First-principles data

DFT-r2SCAN gives americium in Fm-3m a density of states at the Fermi level of 1.01 per eV per atom.
r²SCAN+rVV10 predicts that Ca2Pt2Bi3 in C2/m has a rigidity modulus of 17.9 GPa, an E of 49.6 GPa, a Poisson's coefficient ν of 0.38, a volumetric mass density of 10.3 g/cm3, a B of 71.1 GPa and a universal anisotropy of 0.68.
r²SCAN+rVV10 shifted to the HSE06 gap gives BaMg2Bi2 in P-3m1 a static index of refraction (electronic only) of 3.30, a high-frequency relative permittivity of 10.9, a refractive index at 589 nm of 4.37, a long-wavelength refractive-index anisotropy of 0.037, a birefringence (λ = 589 nm) of 0.429 and a direct-transition absorption onset at α = 1 × 10⁴ cm⁻¹ of 1.25 eV.
DFT-r2SCAN predicts that Cu2AuAlS4 in I-42m has an average Bader volume of Cu of 13.1 Å³, an average Bader volume of Au of 22.9 Å³, an average Bader volume of Al of 5.3 Å³ and an average Bader volume of S of 24.5 Å³.